Simulation summary

| Compound | Space group | System | Functional | Remark | Result |
|---|---|---|---|---|---|
| Hf4AlGe | I422, no. 97 | - | PBEsol | - | electronic density of states near the Fermi level (within about 0.4 eV) 0.682 states/eV per atom |
| MgZnCl4 | - | freestanding sheet | PBEsol+D3(BJ) | - | ionization potential 7.98 eV |
| TaNb3S4Se4 | P3m1, no. 156 | neutral S_i, supercell size: 36 atoms | r2SCAN+D3(BJ) | - | electronic density of states near the Fermi level (within about 0.4 eV) 0.574 states/eV per atom |
| CrFeO3 | R-3 | neutral Cr-on-Fe antisite, 40-atom cell | PBE | - | net spin magnetisation per cell 14 μB; maximum site-projected spin moment 3.771 μB |
| Heusler Ru2FeSn(110) surface | - | 8.7 Å thick layer | PBEsol | - | magnetic moment 0.90 Bohr magnetons per atom |
| magnesium tin nitride (MgSnN2) | R3m, no. 160 | (11-20) slab, 6.8 Å thick layer | HSE06 | - | conduction band minimum below the vacuum level 4.47 eV |
| Ba2CdAs2(100) surface | Cmc21, no. 36 | 4.6 Å thick layer | HSE06@PBE | - | conduction band minimum below the vacuum level 1.42 eV |
| Fe3Pd(010) surface | Cmmm, no. 65 | 6.3 Å thick layer | MEAM (force field) | - | surface energy γ 1.72 J/m2 |
| CuInTe2 | I-42d | (110) surface, 8.7 Å film | PBEsol | - | ionization potential 4.73 eV |
| Cd2P3Cl | C2/c | (001) surface, 11.3 Å film | HSE06@PBE | - | ionization potential 5.45 eV |
| Ga4Se3S | P3m1, no. 156 | neutral S_Se (site 2 of 3), supercell size: 32 atoms | PBE+D3(BJ) | - | average outward displacement of the defect's nearest neighbors -0.036 angstrom; maximum change in position of a host atom 0.036 angstrom |
| Mg5Pb(10-10) surface | P-62m, no. 189 | 14.5 Å thick layer | PBEsol | doubtful | electronic density of states near the Fermi level (within about 0.2 eV) 0.510 states/eV per atom |